Computed values

Task: estimate the HSE03 result for an iodine dopant on a selenium site (2-fold site) in LiPSe$_{2}$ in No. 9 (+2.4% biaxial strain in the (100) plane (indexed on the ordered cell), 1 in 16) (remark: doubtful).
Answer: total magnetization of the cell 0.500 μ_B and largest atomic spin magnetic moment 0.084 μ_B

Q: What does DFT (r2SCAN) give for a lead dopant on a scandium site in scandia in No. 167 (with 3.57% lead)?
A: The total magnetization of the cell is 1 μ_B and the largest atomic spin magnetic moment is 0.151 μ_B.

Q: What does DFT-PBE give for a neutral Cu interstitial in marcasite-type FeSe2 in Pnnm (24-atom cell) (remark: doubtful: the moment doesn't fit the electron count, so bands are partly filled on this k-mesh)?
A: The total magnetization of the cell is 0.799 μ_B and the largest atomic spin magnetic moment is 0.115 μ_B.

Q: What does vdW-DF-C09 give for a phosphorus dopant on an oxygen site (next to 3 Mg and 3 Zn) in Mg$_{3}$ZnO$_{4}$ in No. 11 (substituted fraction x = 1/16) (remark: doubtful)?
A: The total magnetization of the cell is 0.250 μ_B and the largest atomic spin magnetic moment is 0.107 μ_B.

Q: What does AM05 give for Sb substituting for Se in Mg2Zn2S3Se in P3m1 (under +1.6% of biaxial strain in the (0001) plane (on the ordered crystal's own axes), 1 in 4) (remark: doubtful: the moment doesn't fit the electron count, so bands are partly filled on this k-mesh)?
A: The total magnetization of the cell is 0.556 μ_B and the largest atomic spin magnetic moment is 0.261 μ_B.

Task: estimate the WC result for B substituting for Si in willemite-II Si3N4 in I-43d (1 in 12).
Answer: total magnetization of the cell 1 μ_B and largest atomic spin magnetic moment 0.040 μ_B

Task: estimate the DFT-PBEsol result for Sb substituting for Ge in HfGeO4 in I41/a (1 in 4).
Answer: total magnetization of the cell 0.976 μ_B and largest atomic spin magnetic moment 0.248 μ_B

Q: What does PBE+D3(BJ) give for a neutral arsenic vacancy defect (site 5 of 8) in Al$_{3}$Ga$_{5}$As$_{8}$ in No. 1 (cell size N$_{atoms}$ = 32) (remark: doubtful)?
A: The total magnetization of the cell is 0.435 μ_B and the largest atomic spin magnetic moment is 0.054 μ_B.

Q: What does DFT-PBEsol give for a neutral As-on-In antisite (next to 1 As and 3 P) in In2Ga3PAs4 in Cm (30-atom cell) (remark: doubtful)?
A: The total magnetization of the cell is 0.222 μ_B and the largest atomic spin magnetic moment is 0.032 μ_B.

Q: What does DFT (r2SCAN) give for a neutral manganese vacancy defect (next to 4 I and 2 Se) in MnSbSe$_{2}$I in No. 12 (cell size N$_{atoms}$ = 30)?
A: The total magnetization of the cell is 23 μ_B and the largest atomic spin magnetic moment is 4.371 μ_B.

Task: estimate the DFT-PBE result for a neutral Ge vacancy in Zn2SnGeO6 in R3 (40-atom cell).
Answer: total magnetization of the cell 4.001 μ_B and largest atomic spin magnetic moment 0.319 μ_B

Q: What does DFT-PBE give for a neutral P vacancy in zinc-blende AlP in F-43m (54-atom cell) (remark: doubtful: the moment doesn't fit the electron count, so bands are partly filled on this k-mesh)?
A: The total magnetization of the cell is 0.747 μ_B and the largest atomic spin magnetic moment is 0.031 μ_B.